DFT results

Formula & System & Method & Shortest Zn–C separation, defect charge +4 [angstrom] & Zn displacement from the ideal lattice site, charge state +4 [angstrom] & Shortest Zn–Si separation, defect charge +3 [angstrom] & Zn displacement from the ideal lattice site, charge state +3 [angstrom] \\
\hline
3C-carborundum & zinc replacing carbon & DFT-r2SCAN & 2.14 & 1.30 & 2.22 & 0.14 \\